First-principles data

intermetallic LuRhIn (Pnma, No. 62) (r2SCAN-relaxed structure, b < a < c) was studied in r²SCAN, where its ρλ along the a axis at constant λ equals 18.0 ×10⁻¹⁶ Ω m², its ρλ along the b axis at constant λ equals 11.2 ×10⁻¹⁶ Ω m², its ρλ along the c axis at constant λ equals 38.1 ×10⁻¹⁶ Ω m² and its ρλ (constant λ, from direction-averaged σ) equals 17.6 ×10⁻¹⁶ Ω m².
Within r²SCAN, 1/2[1-11](110) slip in WSi2 (tungsten silicide) (I4/mmm, No. 139) (d = 2.27 Å between the atomic planes on either side of the cut) is found to have a magnitude of the slip displacement vector of 4.514 Å.